Computed values

Crystal  System  Theory  Remark  net Mo atom uptake per ALD cycle at 100 °C [atoms/nm²]  net Mo atom uptake per ALD cycle at 200 °C [atoms/nm²]
thermal (plasma-free) ALD of Mo on Mo(110), MoO2Br2 + (CH3)3CNH2 chemistry  doses: 10 Pa for 2 s then 100 Pa for 10 s, with 5 s purges  a mean-field microkinetic model on rev-vdW-DF2 (worse than guessing on published processes)  this model missed its lab check; saturation is unsure, as dense layers rebuild the surface; no growth of Mo; that may be false, as this functional puts deposition too far uphill  0.00  0.00